First-principles data

Q: What does PBE0-D3(BJ)//ωB97X-D3(BJ) give for the gas-phase ion-pair formation e⁻ + Ru(CO)(PMe3) → Ru(CO)⁻ + PMe3⁺ + e⁻ (remark: not checked against measurements; a ground state's spin is unsure)?
A: The thermochemical threshold at 0 K is 8.33 eV.

Task: estimate the ωB97M-V//ωB97X-D3(BJ) result for the gas-phase dissociative ionization e⁻ + AsCl2(OEt) → AsCl2 + OEt⁺ (rearranged) + 2 e⁻ (remark: not checked against measurements).
Answer: thermochemical threshold at 0 K 9.40 eV

Task: estimate the ωB97M-V//ωB97X-D3(BJ) result for the gas-phase dissociative electron attachment e⁻ + IrMe3 → IrMe2⁻ + CH3 (remark: not checked against measurements; a ground state's spin is unsure).
Answer: thermochemical threshold at 0 K 1.74 eV

Task: estimate the B2GP-PLYP-D3(BJ)//ωB97X-D3(BJ) result for the electron-induced dipolar dissociation of gaseous HfCl<sub>3</sub>(O<sub>2</sub>CH) into HfCl<sub>3</sub>⁺ and O<sub>2</sub>CH⁻ (remark: not checked against measurements).
Answer: thermochemical threshold at 0 K 9.98 eV